Calculated properties

The (11-20) surface of Sc2Au4ZnGa [R-3m] (4.6 Å film) was studied in HSE06, where its DOS within ~0.2 eV of E_F equals 0.488 states/eV per atom.

The (110) surface of ScPd2Ga [Fm-3m] (11.1 Å film) was studied in HSE06, where its DOS within ~0.2 eV of E_F equals 0.450 states/eV per atom.

a HfFeMnSi₂(100) slab [I4̄m2] (film thickness 7.4 Å) was studied in HLE17, where its DOS within ~0.2 eV of E_F equals 0.645 states/eV per atom, its degree of spin polarisation around E_F equals -6.94 % and its largest on-site spin moment equals 3.656 μ_B.

a GaMo₂B(112̄0) slab [P6₃/mmc] (film thickness 4.6 Å) was studied in r2SCAN, where its DOS within ~0.2 eV of E_F equals 0.710 states/eV per atom.

Within r2SCAN, a Zr₃HfCN₃(110) slab [P4mm] (film thickness 11.4 Å) (remark: doubtful) is found to have a DOS within ~0.2 eV of E_F of 0.342 states/eV per atom.

A (001)-oriented slab of Co₂Mo (approximately 8 Å in thickness, {0001}-oriented with respect to the parent hexagonal axes) was studied in PBEsol, where its DOS within ~0.2 eV of E_F equals 1.292 states/eV per atom, its degree of spin polarisation around E_F equals -19.19 % and its largest on-site spin moment equals 0.958 μ_B.

Within r2SCAN, an Al₄CoRh₂Ir(101̄0) slab [R3̄m] (film thickness 3.6 Å) is found to have a DOS within ~0.2 eV of E_F of 0.411 states/eV per atom, a degree of spin polarisation around E_F of -19.75 % and a largest on-site spin moment of 1.866 μ_B.

Within PBEsol, a Zn₄Ag₄Au(110) slab [I4/mmm] (film thickness 12.4 Å) is found to have a DOS within ~0.2 eV of E_F of 0.266 states/eV per atom.

a CrTi₄Ge₃(101) slab [I4/mcm] (film thickness 6.6 Å) was studied in r2SCAN (remark: doubtful), where its DOS within ~0.2 eV of E_F equals 0.660 states/eV per atom, its degree of spin polarisation around E_F equals -4.72 % and its largest on-site spin moment equals 3.581 μ_B.

a SnInAu(110) slab [F4̄3m] (film thickness 9.3 Å) was studied in LDA, where its DOS within ~0.2 eV of E_F equals 0.310 states/eV per atom.

an AuPtCa₄(101) slab [P4/mmm] (film thickness 16.2 Å) was studied in HISS, where its DOS within ~0.2 eV of E_F equals 0.355 states/eV per atom.

Within PBEsol, the (001) surface of ScCu2Si [Cmcm] (9.5 Å film) is found to have a DOS within ~0.2 eV of E_F of 0.345 states/eV per atom.

Within HSE03+SOC, an AlAu(100) slab [I4/mcm] (film thickness 13.1 Å) is found to have a DOS within ~0.2 eV of E_F of 0.248 states/eV per atom.

A (100) film of Ir4Al (about 9 Å thick ({310} on the underlying cubic axes), with Cu for the outermost Ir) was studied in r2SCAN, where its DOS within ~0.2 eV of E_F equals 0.775 states/eV per atom.

a Ga₆PdPtBa₂(112̄0) slab [R3̄m] (film thickness 9.8 Å) was studied in WC (remark: doubtful: the cell's symmetry or starting geometry may have kept it from a lower structure), where its DOS within ~0.2 eV of E_F equals 0.439 states/eV per atom.

Within HISS, the (010) surface of Mg2La3Au3Sn [Amm2] (6.5 Å film) is found to have a DOS within ~0.2 eV of E_F of 0.841 states/eV per atom.

Ta₂ZrC [Cmmm] was studied in PBEsol, where its DOS within ~0.2 eV of E_F equals 0.501 states/eV per atom and its ⟨v_F⟩ equals 3.849 10⁵ m/s.

Within PBEsol, a (100)-oriented slab of FeHf₄ (approximately 12 Å thick, with Sc on the outermost Hf sites) is found to have a DOS within ~0.2 eV of E_F of 1.196 states/eV per atom.

an InAgAu(110) slab [I4mm] (film thickness 6.7 Å) was studied in r2SCAN (remark: doubtful), where its DOS within ~0.2 eV of E_F equals 0.353 states/eV per atom.

a Mo₂W₃V₃(010) slab [Immm] (film thickness 4.4 Å) was studied in PBEsol (remark: doubtful: the k-mesh, or the interpolation on it, may be too coarse), where its DOS within ~0.2 eV of E_F equals 1.251 states/eV per atom.

Within TASK, an Al₉Nb₂Ta(100) slab [C2/m] (film thickness 8.6 Å) is found to have a DOS within ~0.2 eV of E_F of 0.626 states/eV per atom.

Within SG4, a Mo₃W₂Nb₂(001) slab [C2/m] (film thickness 7.0 Å) (remark: doubtful) is found to have a DOS within ~0.2 eV of E_F of 0.908 states/eV per atom.

A (110) film of ScTiCo2 (about 8 Å thick, with Mg for the outermost Sc) was studied in PBEsol, where its DOS within ~0.2 eV of E_F equals 0.918 states/eV per atom.

Within HSE06, a CuAgCo₂(112̄0) slab [R3m] (film thickness 6.5 Å) is found to have a DOS within ~0.2 eV of E_F of 0.200 states/eV per atom, a degree of spin polarisation around E_F of 5.34 % and a largest on-site spin moment of 2.163 μ_B.

LaSnSe [P4/nmm] was studied in r2SCAN, where its DOS within ~0.2 eV of E_F equals 0.444 states/eV per atom.

a PdTi(110) slab [P4/mmm] (film thickness 15.8 Å) was studied in r2SCAN+rVV10, where its DOS within ~0.2 eV of E_F equals 1.295 states/eV per atom.

Within r2SCAN, a W₃NbTa₂(010) slab [Cmmm] (film thickness 20.4 Å) is found to have a DOS within ~0.2 eV of E_F of 0.773 states/eV per atom.

FeMo₂Ta₃ [P4/mmm] was studied in TM, where its DOS within ~0.2 eV of E_F equals 0.668 states/eV per atom, its degree of spin polarisation around E_F equals 17.30 % and its largest on-site spin moment equals 1.102 μ_B.

a Sn₆CuAu₅(112̄0) slab [P3̄1m] (film thickness 3.7 Å) was studied in optPBE-vdW, where its DOS within ~0.2 eV of E_F equals 0.508 states/eV per atom.

Within PBEsol, a TiY₅N₆(010) slab [C2/m] (film thickness 15.1 Å) is found to have a DOS within ~0.2 eV of E_F of 0.232 states/eV per atom.

Within r2SCAN, a hcp hafnium(0001) slab (film thickness 7.5 Å) is found to have a DOS within ~0.2 eV of E_F of 1.726 states/eV per atom.

Within BEEF-vdW, the (110) surface of NiZnAl4 [I41/amd] (4.1 Å film) is found to have a DOS within ~0.2 eV of E_F of 0.567 states/eV per atom.